Calculated properties

| compound | space group | system | theory | remark | result |
|---|---|---|---|---|---|
| the gas-phase dissociative electron attachment e⁻ + HfCl4(C2H4) → HfCl3(C2H4) + Cl⁻ | - | - | CCSD(T)//ωB97X-D3(BJ) | not checked against measurements | reaction threshold energy from thermochemistry at 0 K 0.69 eV |
| breaking of the Ge-O bond in a cluster model of GeO, Ge(OH)-OGeOH, on reaction with H$_3$PO$_4$ in the aqueous phase | - | 3 further explicit waters, etchant at 1 mol/L, associative path | ωB97M-V/C-PCM//B3LYP-D4 | this method missed its lab check; the change with temperature is unreliable; counts from a minimum that may not be reached; rough, as its top isn't a saddle | decadic logarithm of the Eyring–Polanyi rate per bond in s⁻¹ at 80 °C with etchant at 1 mol dm⁻³ 8.8; decadic logarithm of the Eyring–Polanyi rate per bond in s⁻¹ at 160 °C with etchant at 1 mol dm⁻³ 7.8 |
| Ru-Al compound Ru$_2$Al$_3$ | #139 | Fe$_{Al}$ center, the lowest of the inequivalent sites, rich limits set by the pure elements or spontaneous vacancies, ignoring other compounds | optB86b-vdW on r²SCAN geometries | not checked against measurements | solution energy of Fe under Ru-rich conditions, relative to bulk Fe 0.44 eV; solution energy of Fe under Al-rich conditions, relative to bulk Fe 1.55 eV |
| amorphous oxide of Ga and Zn in the atomic ratio 5:1 | - | O atom (bonded to 3 Ga; 2.64 Å from the defect) at an O vacancy holding one H (charge -1; as H on metal; the missing O was bonded to 3 Ga; nearest metals Ga at 1.6 Å, Ga at 1.7 Å, Ga at 2.2 Å, Ga at 3.2 Å and Ga at 3.3 Å) | r2SCAN | such values missed their lab check; a learned potential made the glass; metals trap two of the electrons | ¹⁷O QCC (C_Q) 5.46 MHz; electric-field-gradient (EFG) asymmetry η 0.42 |
| Co | #225 | complex of substitutional Mn_Co with off-centre F_Co, 108-site supercell | r2SCAN | this method missed its lab check on indium's pairs in Cu and Ag; r2SCAN overstates cobalt's moment; may include binding to the vacancy beside F | E$_b$ of the most stable configuration found (E$_b$ > 0 for attraction) 0.188 eV |
| sapphire (Al$_2$O$_3$) | - | Hf$_{Al}$-Hf$_{Al}$, charge +1, spin 1/2, about D3 symmetry, nucleus: O with 2 Al at 1.87 Å and 2 Hf at 2.15 Å, 2.15 Å from the atom with the most spin, mean of 3 alike | r²SCAN on HSE06 geometries | in a test radical the isotropic part was over 25% off the all-electron value | isotropic hyperfine parameter a for ¹⁷O -15.2 MHz; ¹⁷O anisotropic hfi parameter (A∥ − a)/2 -5.70 MHz |
| dissociation of adsorbed AlH(CH$_3$)$_2$ into adsorbed Al(CH$_3$)$_2$ and H on Al/Rh-terminated RhAl(110) with 11.9 preadsorbed F atoms per nm² | - | 1.01 nm² cell | optB88-vdW//rev-vdW-DF2 | this method puts whole depositions too far uphill; the surface itself rearranges; an adsorbed state may be short-lived; it may split as it lands; the layer rearranges into a lower form than its reference; the layer has a lower arrangement that the search missed; may include a further rebuilding of the surface | reaction energy for separately adsorbed reactants and products -0.50 eV |
| amorphous phase of In-Ga-Zn-O with 3:2:1 cation stoichiometry | - | O atom (bonded to 2 In, 1 Ga and 1 Zn at 1.97 to 2.19 Å), defect-free, quenched sample 6 | r²SCAN with semicore states | such values missed their lab check; a learned potential made the glass | ¹⁷O QCC (C_Q) 1.78 MHz |
| an extra Mn atom in fluorosilicate glass (SiOF) with 7% F | - | mean over cells' lowest sites | r2SCAN | not checked against measurements; the glass is a bond-switching model | trap level E$_t$ − E$_v$ (2+/1+) 3.10 eV; trap level E$_t$ − E$_v$ (1+/0) 3.41 eV |
| polar Pca2₁ Hf$_{0.5}$Zr$_{0.5}$O$_2$ containing Ba on 3.12% of cation sites together with compensating O-site vacancies on 1.56% of O sites | - | (111) film at -1% biaxial strain, one quasi-random Zr16Hf15BaO63 cell, uniform polarization reversal with oxygen crossing the cation planes, through Pbcm | HSE06 on r²SCAN+rVV10 geometries | - | theoretical E$_{gap}$ (at the transition state) 5.2 eV |
| amorphous In-Ga oxide (In:Ga = 1:1) | - | O atom (of a hydroxyl; neighbours Ga at 1.83 Å (which has 4 O), In at 2.16 Å (6 O), In at 2.26 Å (7 O); H at 1.110 Å; 1.11 Å from the defect) at interstitial H (charge +1; as a hydroxyl; nearest metals Ga at 2.4 Å, Ga at 2.5 Å, In at 2.6 Å, In at 2.6 Å and In at 2.7 Å) | LAK on r²SCAN geometries | such values missed their lab check; a learned potential made the glass | ¹⁷O QCC (C_Q) -1.92 MHz; electric-field-gradient (EFG) asymmetry η 0.68 |
| β-Si$_3$N$_4$(10$\bar{1}$0) with NH$_2$ and NH coverages of 4.5 and 4.5 nm⁻² | - | etch step (*N)3Si(NH2) + HCl(g) → (*N)3SiCl + NH3(g) (HCl replacing NH2), 1.32 nm² cell | HSE06-D3(BJ)//r²SCAN+rVV10 with a ωB97M-V cluster correction | r2SCAN+rVV10 missed its lab check on barriers; a higher saddle may lie on the way; a lower path may exist; the saddle covers only a later part of the step | transition state energy E$_{TS}$ referenced to the free reactants -0.08 eV |
| lone niobium adatom on monolayer WS$_2$ | - | - | HSE06+D3(BJ)//r²SCAN+rVV10 | the same calculation in r2SCAN+rVV10 missed its lab check on metal adatoms; the adatom is metastable, as it's lower once it enters or rearranges the surface | E$_b$ of the adatom relative to the free atom (negative = bound) -2.270 eV |
| wurtzite AlN | P63mc | Ga on Al's site next to Y on Al's site, charge 0, atom: Ga with 4 N at 1.93 to 1.95 Å, part of the defect | PBEsol ΔSCF on r²SCAN geometries | such values missed their lab check, which had only other elements | Ga 2p XPS chemical shift vs. Ga on the Al site (q = 0) -0.01 eV |
| reactant complex of the gas-phase abstraction Rh(MeCp)(chd) + NH2 → Rh(cyclo[C(CH2)CHCHCHCH])(chd) + NH3 | - | doublet; chd: 1,3-cyclohexadiene | r²SCAN-D4//ωB97X-D3(BJ) | not checked against measurements | H(298 K) − ΣH(free reactants, 298 K) 1.0 kJ/mol |
| bare (0001)-oriented Ru | - | band of the antisymmetric C-H stretch of CH3 bonded to N (2 modes per cell) at the reacting site after the step SiMe3* → SiMe2* + Me* (earlier: SiMe3(NMe2) dissociates at its bond to NMe2), 1.0 nm² cell | rev-vdW-DF2 | such values missed their lab check in r2SCAN+rVV10; the product may have lower forms | intensity-weighted band centre (harmonic) 2935 cm⁻¹ |
| aqueous reaction [Bi(SO$_4$)(H$_2$O)$_6$]+ + H$_2$O ⇄ [Bi(SO$_4$)(OH)(H$_2$O)$_6$] + H+ | - | ligand, in any protonation state: sulfate | r²SCAN-D4/SMD//B3LYP-D4 with 12 explicit outer waters | the same calculation in ωB97M-V/SMD missed its lab check; the method's mean absolute error on like measurements is 2.6 log units | −log K$_a$ at 25 °C 0.8 |
| hydroxylated bixbyite In2O3(111), with 3.4 bridging OH per nm² | - | surface In atom (bonded to 5 O, and to N of the adsorbate; 1.6 Å below the adsorbate-free surface's top heavy atom) beside reacted Hf(NMe2)4 (turned into C8H25HfN4 (with H from the slab, on In and O)), coverage 0.56 per nm² | r²SCAN ΔSCF on r²SCAN+rVV10 geometries | its lab check passed, but had no case like this; other products may be lower | In 3d5/2 core-level shift with respect to the substrate line 0.20 eV; initial-state contribution to the substrate-referenced indium 3d5/2 binding-energy shift 0.28 eV; final-state term of ΔE$_B$(In 3d5/2) relative to the substrate peak -0.08 eV |
| amorphous oxide of In and Zn in the atomic ratio 2:1 | - | O atom (neighbours In at 2.05 Å (which has 5 O), In at 2.13 Å (4 O), In at 2.19 Å (5 O); 3.24 Å from the defect) at an O vacancy (charge 0; the missing O was bonded to 3 In and 1 Zn; nearest metals In at 2.0 Å, In at 2.1 Å, In at 2.5 Å, Zn at 2.8 Å and In at 3.0 Å) | r²SCAN with a full core hole | such values missed their lab check; a learned potential made the glass; it may ionize in a larger cell | shift in the O K-edge absorption threshold with respect to the same atom without the defect -0.93 eV; O K-edge XAS centroid shift vs. the same atom in the defect-free structure 0.11 eV |
| hydroxylated monoclinic HfO2(-111), with 2.3 terminal OH and 2.3 bridging OH per nm² | - | surface Hf atom (bonded to 6 O, and to Cl of the adsorbate; 1.8 Å below the adsorbate-free surface's top heavy atom) beside intact adsorbed SiMe2Cl2, coverage 0.76 per nm² | PBEsol ΔSCF on r²SCAN+rVV10 geometries | its lab check passed, but had no case like this; partly dissociated, with a bond stretched by over 18%; its calibration, in a metal, may not carry over; at best metastable, as a reacted form is lower; less sure for a transition metal in a compound | Hf 4f7/2 binding energy (referenced to the vacuum level of the adsorbate-free surface, calibrated to one measured line) 21.04 eV |
| dissociation of adsorbed COH into adsorbed CO and H on Mo/Si-terminated tetragonal MoSi$_2$(110) | - | - | rev-vdW-DF2 | - | d(O–H) at the transition state for the bond being cleaved 1.19 Å; abs(ν$_{imag}$) at the TS, rigid slab 1168 cm⁻¹; net atomic Bader charges summed over the adsorbate in the transition state -0.54 e; zero-point energy contribution to the forward activation barrier -0.18 eV |
| amorphous oxide of Ga and Zn in the atomic ratio 1:2 | - | O atom (neighbours Zn at 1.91 Å (which has 4 O), Zn at 1.91 Å (4 O), Zn at 1.95 Å (4 O)), defect-free, quenched sample 4 | HSE06 ΔSCF on r²SCAN geometries | not checked against measurements; a learned potential made the glass | O 1s core-level binding energy shift relative to the O average in the defect-free film -0.86 eV |
| amorphous In-Ga oxide (In:Ga = 1:5) | - | Ga atom (bonded to 5 O; 2.40 Å from the defect) at interstitial H (charge +1; as a hydroxyl; nearest metals Ga at 2.4 Å, Ga at 2.5 Å, Ga at 2.7 Å, Ga at 2.7 Å and In at 3.5 Å) | r2SCAN | not checked against measurements; a learned potential made the glass; includes a lasting rearrangement of the glass; without the cell's charged background, about 0.2 eV higher per unit of positive charge; with the core hole its sign may differ | ΔE$_B$(Ga 1s, initial state) with respect to the pristine-film Ga average 0.11 eV; ΔE$_B$(Ga 1s, initial state) with respect to the same site in the defect-free cell 0.01 eV |
| interstitial-type O defect near the boundary of non-crystalline Al$_2$O$_3$ on non-crystalline InGa$_3$Zn$_2$O$_8$ | - | 4.4 Å into the amorphous InGa3Zn2O8 from interface 1, bonded to 1 In + 2 O at charge +2, bonded to 1 Ga + 1 In + 1 Zn at charge -2 | r2SCAN | one site in one model; the defect moves or rebonds away from this site; its depth differs with its charge; the same calculation in HSE06 missed its lab check | effective electron correlation energy, U_eff, of the defect in charge state 0 0.56 eV; effective electron correlation energy, U_eff, of the defect in charge state -1 -0.35 eV |
| hydrogen interstitial in a-Ga$_2$O$_3$ | - | 180-atom sample no. 3 | HSE06 + transition-state theory with r²SCAN prefactors | a learned potential made the glass; the activation energy is too high, to judge by measurements | log10 of the defect diffusion coefficient in cm²/s at 100 °C, with the Fermi level at the CBM and trapping at charge -1 -14.4; log10 of the defect diffusion coefficient in cm²/s at 200 °C, with the Fermi level at the CBM and trapping at charge -1 -11.8; log10 of the defect diffusion coefficient in cm²/s at 300 °C, with the Fermi level at the CBM and trapping at charge -1 -10.2; log10 of the defect diffusion coefficient in cm²/s at 400 °C, with the Fermi level at the CBM and trapping at charge -1 -9.1 |
| self-trapped holes (a peroxide at charge +2) in amorphous InGaZnO4 of low density (5.53 g/cm³) | - | on atoms within a few Å of an O site at the top of the valence band, originally bonded to Ga at 1.95 Å, Zn at 1.97 Å, Zn at 2.04 Å, Zn at 2.08 Å | DD-PBE0 | a learned potential made the glass; not checked against measurements, and a related check on crystals missed; a single hole may be bound too weakly; one site in one model; includes a lasting rearrangement of the glass; a lower form of another sort isn't counted | effective correlation energy U_eff -1.73 eV |
| Cu(100) (clean surface) | - | ordered monolayer of the phosphonic acid C6H6F9O3P (R-PO(OH)2 → RPO3H* + ½ H2, R = 1H,1H,2H,2H-perfluorohexyl), 2.63 molecules per nm², 1 per cell | rev-vdW-DF2 | not checked against measurements | SAM formation energy per molecule vs the unfunctionalized surface and gas-phase precursor (negative if exothermic) -1.88 eV; monolayer formation energy per unit area from the uncoated surface and the gas (negative if favourable) -4.9 eV/nm²; substrate work function before coating 4.81 eV |
| hexagonal La$_2$O$_3$ | #164 | O$_{i}$-O$_{i}$, charge -2, at a 6-fold site of O, C1 symmetry | r2SCAN | - | shortest O–O bond length at the defect (70-site supercell, single k-point) 1.458 Å; average distance of 3 La neighbors from the defect's O closest to La, 70-site supercell with one k-point 2.583 Å; total spin magnetic moment 0 μB |
| amorphous In-Zn oxide (In:Zn = 1:2) | - | O atom (bonded to 2 In and 2 Zn; 3.47 Å from the defect) at an O vacancy (charge +2; the missing O was bonded to 2 In and 2 Zn; nearest metals Zn at 2.2 Å, In at 2.5 Å, Zn at 2.6 Å, In at 2.6 Å and Zn at 3.3 Å) | HSE06 on r²SCAN geometries | such values missed their lab check; a learned potential made the glass | ¹⁷O QCC (C_Q) 2.18 MHz |
| distorted cubic TaN(100) without adsorbates | - | C atom (bonded to 3 F and C; one of 2 alike) of intact adsorbed hexafluoroacetylacetone (enol), coverage 0.65 per nm² | PBEsol ΔSCF on r²SCAN+rVV10 geometries | not checked against measurements; the thin slab distorts; the surface is metastable, as it has a lower form; the slab is probably too thin, so it may be 0.4 eV off | core-level C 1s binding-energy shift (relative to C bonded to 3 F and C in gaseous Hhfac, a mean over 2 such atoms, after adding the adsorbate-free surface's work function) -3.24 eV |
| Hf(CpH)Cl adsorbed on Hf/N-terminated HfN(100) | - | - | rev-vdW-DF2 | - | d_Hf–Cl of the adsorbed species 2.50 Å |
| SiH$_2$I$_2$* dissociating into SiHI$_2$* and H* on Ru/Si-terminated RuSi (CsCl type) (110) precovered with 3.1 PF$_3$ per square nanometre | - | 0.97 nm² cell | rev-vdW-DF2 | this method missed its lab check on clean surfaces' barriers | reverse E$_a$ relative to isolated adsorbed products 0.95 eV; apparent activation energy relative to the gas-phase reactant -0.80 eV |